With GW (G0W0 from r²SCAN), we obtain for Ag$_2$CuPSe$_4$ in I$\bar{4}$, No. 82 a theoretical E$_g$^dir of 1.26 eV, a theoretical band gap with SOC of 1.21 eV and a theoretical minimum direct band gap with spin-orbit coupling of 1.21 eV.
With r²SCAN, we obtain for the 189Os Mössbauer spectrum of lithium indium osmium oxide Li$_4$InOsO$_6$ in C2, No. 5 an e²qQ for Os of -1.52 mm/s, an Os-site V$_{zz}$ of -2.14 ×10²¹ V/m² and a η of the EFG at Os of 0.35.
Calculations on the yttrium antimonide Y$_5$Sb$_3$ in P6$_3$/mcm, No. 193 with r²SCAN yield a Curie–Weiss temperature of 232 K.
Calculations on the strontium nickel iridium arsenide Sr$_3$Ni$_4$Ir$_2$As$_6$ in Immm, No. 71 with r²SCAN yield an Ir-site V$_{zz}$ of -8.39 ×10²¹ V/m², a η of the EFG at Ir of 0.83, a modulus of the iridium nuclear quadrupole coupling e²Qq/h of 165 MHz and an Ir NQR frequency ν$_{NQR}$ (highest line) of 91.7 MHz.